DFT results

At the r²SCAN+DMFT at 600 K with a fixed double counting level, As4 Co1 Fe4 in I4/m (double counting: fixed, kelvin: 600) shows a magnetic-ion character at the poorer band edge in DMFT, set to 0 if gapless or if a wide band determines the gap of 0.00 %.
According to r²SCAN+DMFT at 600 K with a fixed double counting, Au1 Hg1 Mn1 in I4mm (double counting: fixed, kelvin: 600) has a magnetic-ion character at the poorer band edge in DMFT, set to 0 if gapless or if a wide band determines the gap of 0.00 %.
According to r²SCAN+DMFT at 600 K with a fixed double counting, YMn3SnB in P6/mmm (double counting: fixed, kelvin: 600) has a magnetic-ion character at the poorer band edge in DMFT, set to 0 if gapless or if a wide band determines the gap of 0.00 %.
According to r²SCAN+DMFT at 600 K with a fixed double counting, Ni2Pd4Pt3 in I4/mmm (double counting: fixed, kelvin: 600) has a magnetic-ion character at the poorer band edge in DMFT, set to 0 if gapless or if a wide band determines the gap of 0.00 %.
At the r²SCAN+DMFT at 1000 K level, Nd2Ir2O7 in Fd-3m (double counting: following, kelvin: 1000) (remark: 4f levels left out) shows a magnetic-ion character at the poorer band edge in DMFT, set to 0 if gapless or if a wide band determines the gap of 0.00 %.
According to r²SCAN+DMFT at 600 K, Ir8 Na9 O24 in P-1 (double counting: following, kelvin: 600) has a magnetic-ion character at the poorer band edge in DMFT, set to 0 if gapless or if a wide band determines the gap of 0.00 %.
At the r²SCAN+DMFT at 600 K with a fixed double counting level, antiperovskite Mn3ZnN in Pm-3m (double counting: fixed, kelvin: 600) shows a magnetic-ion character at the poorer band edge in DMFT, set to 0 if gapless or if a wide band determines the gap of 0.00 %.
According to r²SCAN+DMFT at 600 K, Ac1 Cr1 Na1 O6 Tc1 in Cm (double counting: following, kelvin: 600) has a magnetic-ion character at the poorer band edge in DMFT, set to 0 if gapless or if a wide band determines the gap of 0.00 %.
According to r²SCAN+DMFT at 600 K with a fixed double counting, As1 Fe1 Mn1 in F-43m (double counting: fixed, kelvin: 600) has a magnetic-ion character at the poorer band edge in DMFT, set to 0 if gapless or if a wide band determines the gap of 0.00 %.
According to r²SCAN+DMFT at 600 K with a fixed double counting, Fe1 P1 Sc1 in Pnma (double counting: fixed, kelvin: 600) has a magnetic-ion character at the poorer band edge in DMFT, set to 0 if gapless or if a wide band determines the gap of 0.00 %.
At the PBEsol+DMFT at 600 K level, O1 V1 in Pmmn (double counting: following, kelvin: 600) shows a magnetic-ion character at the poorer band edge in DMFT, set to 0 if gapless or if a wide band determines the gap of 91 %.
According to r²SCAN+DMFT at 600 K with a fixed double counting, Co3 N1 Pt1 in Pm-3m (double counting: fixed, kelvin: 600) has a magnetic-ion character at the poorer band edge in DMFT, set to 0 if gapless or if a wide band determines the gap of 0.00 %.
At the r²SCAN+DMFT at 600 K with a fixed double counting level, C14 MgCo2 in P6_3/mmc (double counting: fixed, kelvin: 600) shows a magnetic-ion character at the poorer band edge in DMFT, set to 0 if gapless or if a wide band determines the gap of 0.00 %.
At the r²SCAN+DMFT at 600 K with a fixed double counting level, Mn4Fe10Si4Bi5 in Cmmm (double counting: fixed, kelvin: 600) shows a magnetic-ion character at the poorer band edge in DMFT, set to 0 if gapless or if a wide band determines the gap of 0.00 %.
According to r²SCAN+DMFT at 600 K with U = 3 eV and a fixed double counting, Ni7 Pd2 in Immm (u: 3.0, double counting: fixed, kelvin: 600) has a magnetic-ion character at the poorer band edge in DMFT, set to 0 if gapless or if a wide band determines the gap of 0.00 %.
According to r²SCAN+DMFT at 600 K with a fixed double counting, Heusler Co2VGa (double counting: fixed, kelvin: 600) has a magnetic-ion character at the poorer band edge in DMFT, set to 0 if gapless or if a wide band determines the gap of 0.00 %.
At the r²SCAN+DMFT at 600 K level, Al1 Mg1 O8 V4 in F-43m (double counting: following, kelvin: 600) shows a magnetic-ion character at the poorer band edge in DMFT, set to 0 if gapless or if a wide band determines the gap of 0.00 %.
At the r²SCAN+DMFT at 600 K with a fixed double counting level, L10 NiPt (double counting: fixed, kelvin: 600) shows a magnetic-ion character at the poorer band edge in DMFT, set to 0 if gapless or if a wide band determines the gap of 0.00 %.
According to r²SCAN+DMFT at 600 K with a fixed double counting, B2 Fe5 Ga1 in I4/mcm (double counting: fixed, kelvin: 600) has a magnetic-ion character at the poorer band edge in DMFT, set to 0 if gapless or if a wide band determines the gap of 0.00 %.
At the r²SCAN+DMFT at 600 K with a fixed double counting level, Mn8Co13Sb8 in I-4m2 (double counting: fixed, kelvin: 600) shows a magnetic-ion character at the poorer band edge in DMFT, set to 0 if gapless or if a wide band determines the gap of 0.00 %.
According to r²SCAN+DMFT at 600 K, Mn(SO4)(SeO3) in P-3 (double counting: following, kelvin: 600) has a magnetic-ion character at the poorer band edge in DMFT, set to 0 if gapless or if a wide band determines the gap of 20 %.
According to r²SCAN+DMFT at 600 K with a fixed double counting, Co2 Ir1 Pd6 Pt1 in P4/mmm (double counting: fixed, kelvin: 600) has a magnetic-ion character at the poorer band edge in DMFT, set to 0 if gapless or if a wide band determines the gap of 0.00 %.
At the r²SCAN+DMFT at 600 K with a fixed double counting level, Fe18CoGa4Te4 in P4/mmm (double counting: fixed, kelvin: 600) shows a magnetic-ion character at the poorer band edge in DMFT, set to 0 if gapless or if a wide band determines the gap of 0.00 %.
According to r²SCAN+DMFT at 600 K, Ba4 Ir9 O27 in P-3m1 (double counting: following, kelvin: 600) has a magnetic-ion character at the poorer band edge in DMFT, set to 0 if gapless or if a wide band determines the gap of 0.00 %.